Computed values

A zirconium substitutional on carbon (Zr_C) in orthorhombic Si2CN4 [Aea2] was studied in r2SCAN, where its Bader charge of the Zr atom (defect charge +2) equals 2.30 e and its Bader charge of the Zr atom (defect charge 0) equals 2.22 e.
Within r2SCAN+rVV10, a top Zr atom (originally bonded to 6 F; already out on the surface, 6.4 Å from its lattice site) carrying 1 Cl (the surface has 1 F fewer) on F-terminated m-ZrO2(-111) (18.0 F nm⁻²) (surface: rebuilt, cell area: 1.33 nm²) (remark: the surface has many rebuilt forms, and lower ones may exist; the surface is metastable, as it has a lower form) is found to have a Bader charge of the Zr atom of 2.74 e, an outward displacement of the Zr atom of 0.00 Å, a length of the Zr atom's shortest bond to the surface of 2.20 Å and a number of the Zr atom's remaining bonds to the surface of 3.
Within r2SCAN+rVV10, the added Zr atom (originally bonded to 6 F) carrying 1 tfac (the surface has 1 F fewer; tfac = trifluoroacetylacetonate) on β-ZrF4(100) + 1 ZrF4 unit (1.54 nm² surface cell) is found to have a Bader charge of the Zr atom of 2.84 e, a total Bader charge of the ligands of -0.57 e, an outward displacement of the Zr atom of 0.12 Å, a length of the Zr atom's shortest bond to the surface of 2.11 Å and a number of the Zr atom's remaining bonds to the surface of 4.